First-principles data

NiFeO(PO4) (space group Pnma) was studied in r²SCAN+U, where its F_vib(50 K) equals 85 meV/atom, its F_vib(100 K) equals 84 meV/atom, its F_vib(200 K) equals 77 meV/atom, its F_vib(298 K) equals 63 meV/atom, its F_vib(600 K) equals -11 meV/atom and its F_vib(1000 K) equals -162 meV/atom. P-type conduction in stibnite Sb2S3 was studied in HSE06 with spin–orbit coupling, where its maximum PF/τ at 300 K equals 8.7 ×10¹⁰ W/(m K² s), its maximum PF/τ at 600 K equals 22 ×10¹⁰ W/(m K² s) and its maximum PF/τ at 900 K equals 37 ×10¹⁰ W/(m K² s). Within r²SCAN+U, CrTiWO6 (space group P42nm) (300 K) is found to have a lattice thermal conductivity of 9.3 W m⁻¹ K⁻¹, a lattice contribution to thermal conductivity in the isotopically pure limit of 9.4 W m⁻¹ K⁻¹, a lattice thermal conductivity at a grain size of 100 nm of 5.6 W m⁻¹ K⁻¹, a thermal diffusivity due to phonons of 3.3 mm²/s, a constant-volume heat capacity of 2.87 MJ/(m³ K) and a heat-capacity-weighted anharmonic linewidth-to-frequency ratio in percent of 2.2. MnGaIrO6 (space group C2/c) was studied in r²SCAN+U, where its Mn rms displacement from equilibrium along a, ⟨u_a²⟩^(1/2), at 298 K equals 0.070 Å, its Mn rms displacement from equilibrium along b, ⟨u_b²⟩^(1/2), at 298 K equals 0.056 Å, its r.m.s. amplitude of thermal vibration of Mn along the c-axis at T = 298 K equals 0.070 Å, its Ga rms displacement from equilibrium along a, ⟨u_a²⟩^(1/2), at 298 K equals 0.060 Å, its Ga rms displacement from equilibrium along b, ⟨u_b²⟩^(1/2), at 298 K equals 0.059 Å and its r.m.s. amplitude of thermal vibration of Ga along the c-axis at T = 298 K equals 0.083 Å. Within r2SCAN, Ca7NbSi2N9 (space group P21/m) is found to have a dimensionless Fröhlich coupling strength for electrons of 2.12, a conduction-band polaron binding energy of 120 meV, an electron-polaron mass m_pol of 1.2 m_0, a Frohlich coupling strength for holes of 2.84, a polaron binding energy for holes of 164 meV and an average LO phonon energy of 54 meV. Within r2SCAN, CaScO(BO3) (space group Pnma) (remark: without LO-TO splitting) is found to have a maximum zone-center phonon frequency (no LO-TO splitting) of 1363 cm-1. NaMnP (space group P4/nmm) was studied in r2SCAN, where its single-axis rms displacement u_rms (Na, 298 K) equals 0.129 Å, its single-axis rms displacement u_rms (Mn, 298 K) equals 0.088 Å and its single-axis rms displacement u_rms (P, 298 K) equals 0.089 Å. Within r²SCAN+U, Mn2SnO4 (space group Imma) is found to have a F_vib(50 K) of 61 meV/atom, a F_vib(100 K) of 59 meV/atom, a F_vib(200 K) of 50 meV/atom, a F_vib(298 K) of 33 meV/atom, a F_vib(600 K) of -56 meV/atom and a F_vib(1000 K) of -231 meV/atom.